HSE06 predicts that PZT 50/50 (Pb2ZrTiO6) (P4mm) has a calculated bandgap of 3.5 eV.